Computed values

orthorhombic InZnON (Pmc2_1) / r2SCAN / E_nonpolar − E_polar 88.3 meV/atom
tetragonal BaGe2As2 (P4_2mc) / r²SCAN+rVV10 / E_nonpolar − E_polar 111 meV/atom